DFT results

Ca4Cu3Zn (Pmm2, orthorhombic), neutral Zn vacancy defect (v_Zn), 32-atom simulation cell by DFT-r2SCAN -> maximum host-atom displacement Δr_max 0.126 Å
In4AlP2As3 (010) (Cm, monoclinic), d_slab = 4.2 Å by DFT (LDA) -> valence band maximum below the vacuum level 5.49 eV
Ir2NiO6 (001) (P42/mnm, tetragonal), d_slab = 4.6 Å by DFT-PBEsol (remark: doubtful) -> E_surf 2.94 J/m^2
SnSi2N4 (Pm, monoclinic) by DFT-PBEsol -> theoretical widest band gap in the vicinity of the Fermi level 2.130 eV, theoretical E_gap (HOMO-LUMO) 2.130 eV
Fe2Pd3Ni, (100)-oriented film, ~12 Å thick ({112} of the parent tetragonal lattice), outermost Fe replaced by Ru by BLYP -> vacuum work function 3.90 eV
NiSb2 (Pa-3) by BEEF-vdW -> average DOS within approximately ±0.4 eV of the Fermi level 0.388 states/eV per atom
Cs3MnF7 (P4/mbm), K substituting for Cs (10-fold site), 1 in 12 by r2SCAN+rVV10 -> total magnetic moment per cell 12 Bohr magnetons, largest on-site spin moment 2.567 Bohr magnetons
Rb2LiIrH6 (P-3m1, trigonal) by DFT-r2SCAN -> heat of formation -0.52 eV atom⁻¹
W5Mo7 (100) (C2/m, monoclinic), d_slab = 20.0 Å by HSE12 (remark: doubtful: it includes the strain energy of another functional's geometry) -> E_surf 3.64 J/m^2
TiSnS3Se (Pm) by DFT (LDA) -> theoretical smallest valence-to-conduction band gap at the same k-point 0.436 eV
PdNi (C2/m) by DFT-PBEsol -> atomic volume 12.6 Å³ per atom
HfSnS3Se (Pm, monoclinic) by r2SCAN+D3(BJ) -> unit-cell parameter a 6.015 Å, b lattice parameter 3.668 Å, cell parameter along the c axis 6.409 Å, calculated density 5.548 g/cm^3, mean nearest-neighbour (NN) spacing 2.557 Å, average distance between Sn and its 6 nearest neighbours 2.597 Å
C15 UIr2, substitutional Y on the U site (Y_U), site fraction 1/8 by DFT-r2SCAN (remark: doubtful: it includes the strain energy of another functional's geometry) -> substitutional energy -0.38 eV
YSeO3F (P21/c, monoclinic), substitutional Ga on the Se site (Ga_Se), site fraction 1/4 by vdW-DF-cx -> total magnetic moment per cell 1 Bohr magnetons, largest on-site spin moment 0.265 Bohr magnetons
Ti4Co3Pd (R-3m, rhombohedral), neutral Co vacancy defect (v_Co) (14-fold site), 32-atom simulation cell by r2SCAN+rVV10 (remark: doubtful) -> average DOS within approximately ±0.4 eV of the Fermi level 0.819 states/eV per atom, spin polarisation near the Fermi level 20.14 %, total magnetic moment per cell 9.28 Bohr magnetons, largest on-site spin moment 1.520 Bohr magnetons
Ba2Sc2O5 (C2/c), N substituting for O (site 2 of 4), 1 in 20 by DFT-r2SCAN -> total magnetic moment per cell 1 Bohr magnetons, largest on-site spin moment 0.724 Bohr magnetons
Mn2Pd6Ag (100) (C2/m, monoclinic), d_slab = 12.3 Å by DFT-PBEsol (remark: not the ground state) -> total magnetic moment per atom 1.05 μB per atom
CsCuBi2S4 (Cmcm, orthorhombic), substitutional Cl on the S site (Cl_S) (next to 2 Cu), 6.25% Cl substitution by DFT-r2SCAN -> unit-cell parameter a 4.218 Å, b lattice parameter 14.15 Å, cell parameter along the c axis 14.33 Å, mean distance between the dopant and its 2 nearest neighbours 2.748 Å, volume change per atom 1.999 %
BaO3 (Aea2) by DFT-PBEsol -> Debye temperature derived from elastic moduli 257.4 K
ZnAl2SiAs4 (I-42m, tetragonal) by DFT-r2SCAN (remark: doubtful) -> conduction-band effective mass 0.35 m_0
Ba2CuO4 (I4/mmm, tetragonal) by r2SCAN+D3(BJ)-ATM -> average DOS within approximately ±0.2 eV of the Fermi level 0.419 states/eV per atom
La3Ta2N6, (101)-oriented film, thickness ≈ 12 Å, V substituted for the outermost Ta by PBEsol+DMFT -> largest screened d-shell local moment in the paramagnetic phase 0.256 Bohr magnetons, largest instantaneous d-shell magnetic moment 1.642 Bohr magnetons, quasiparticle mass enhancement 1.159
BeCd3S4 (I-42m), (100) surface, 8.4 Å film by DFT-HSE06 -> theoretical smallest valence-to-conduction band gap at the same k-point 1.627 eV
Co7Ge (Pmm2) by r2SCAN+rVV10 -> average DOS within approximately ±0.4 eV of the Fermi level 0.804 states/eV per atom, spin polarisation near the Fermi level -63.59 %, largest on-site spin moment 1.913 Bohr magnetons
KBH4 (potassium borohydride) (P42/nmc, tetragonal) by HISS -> theoretical smallest valence-to-conduction band gap at the same k-point 8.063 eV
ScSe (scandium monoselenide) (P-6m2, hexagonal) by HSEsol -> average DOS within approximately ±0.4 eV of the Fermi level 0.887 states/eV per atom
Nb3Rh (Pm-3n, cubic), substitutional Zr on the Nb site (Zr_Nb), site fraction 1/24 by DFT-r2SCAN -> unit-cell parameter a 5.159 Å, mean distance between the dopant and its 14 nearest neighbours 3.021 Å, volume change per atom 0.623 %
Pt2AuZn7 (11-20) (P3m1, trigonal), d_slab = 8.5 Å by DFT-PBEsol -> E_surf 1.00 J/m^2
Sr2PtNiO6 (R-3, rhombohedral), substitutional Na on the Sr site (Na_Sr), site fraction 1/6 by DFT-HSE06 -> average DOS within approximately ±0.4 eV of the Fermi level 0.399 states/eV per atom
HfZr3NbN5 (I4mm), neutral Hf-on-Zr antisite (site 2 of 3), 50-atom cell, from the pure elements by r2SCAN+SOC (remark: doubtful: it includes the strain energy of another functional's geometry) -> ΔEf 0.06 eV
ZrCu2Zn (110) (Fm-3m, cubic), d_slab = 8.7 Å by HSE12s -> theoretical energy band gap 0.00 eV
Ru2Al3Ga (C2) by PET-OMat-S+D3(BJ) (machine-learned potential) -> G_Hill 95.89 GPa, Young's modulus (Voigt–Reuss–Hill average) 243.6 GPa, ω_max(Γ) of the simulation cell 452.4 cm^-1, ΔE_mix vs. Fddd RuAl2 and Fddd RuGa2 -4.333 meV atom⁻¹, Voigt-Reuss-Hill Poisson ratio ν_VRH 0.270, longitudinal sound speed in the polycrystalline material 6.534 km/s